Task: estimate the r2SCAN result for cubic PtSbAs (P2₁3, no. 198).
Answer: shear modulus 82.2 GPa, elastic modulus 204 GPa, Poisson's ratio (μ) 0.24, density ρ 10.6 g/cc, bulk modulus of elasticity 133 GPa and universal anisotropy index (5G_V/GR + KV/KR − 6) 0.29